According to GGA-PBE, In₄Al₂P₃As₃ (P3m1) has a bulk modulus of 60 GPa.